Computed values

Formula	Space group	System	Theory	Remark	Result
AgCNS	C2/c	Bi substituting for S, 1 in 8	PBEsol	-	cell spin magnetic moment 1 μB; largest single-site spin moment (m_max) 0.110 μB
Hg2Zn3Se2STe2	Cm	-	PBEsol	-	ΔH_f -0.4 eV per atom
CsNa2CuS2	I4/mmm	(100) surface, 7.4 Å film	PBEsol	doubtful: the cells may differ in a second way, such as a distortion that only some of them made, so their differences needn't come from the stated change	surface energy σ 0.4 J/m²
Al2SiO5	Pnnm	Pb substituting for Al (5-fold site), 1 in 8	mBEEF	-	cell spin magnetic moment 0.998 μB; largest single-site spin moment (m_max) 0.334 μB
Rb6In5GeAs6	P1	far pair	r²SCAN	doubtful	pair interaction energy (negative = attractive) -0.010 eV
La3Ag2Ga4	C2/m	(010) surface, 9.2 Å film	PBEsol	-	surface energy σ 1.2 J/m²
Nb3RuTa2	Cmmm	-	optB88-vdW	-	calculated electronic band gap 0.0 eV
huntite-type Al3B4ErO12	-	neutral boron vacancy (V_B) (site 1 of 2), 40-atom cell	RS-DDH	doubtful	calculated maximum gap around the Fermi energy 2.847 eV; calculated E_LUMO − E_HOMO 2.094 eV